With DD-PBE0 on HSE06 geometries, we obtain for the O-Ti pair (O_i–Ti_Si) in 4H-silicon carbide (4H polytype, charge -1, spin 1/2, on the quasi-cubic site of Si, about Cs symmetry, nucleus: Si with 4 C at 1.84 to 1.91 Å, 2.97 Å from the atom with the most spin, mean of 2 alike) (remark: this charge is never the stable one; sensitive to the k-mesh; rough, as it's sensitive to the k-mesh; the isotropic part lacks core polarization) a ²⁹Si isotropic hf coupling (Axx + Ayy + Azz)/3 of -7.29 MHz and a ²⁹Si anisotropic hyperfine parameter b (with A∥ = a + 2b) of -2.05 MHz.